DFT results

formula & space group & method & m$_h$ (∥ ab) [m_e] \\
\hline
Sc3Al3C2O5 & P63/mmc & r²SCAN & 0.39 \\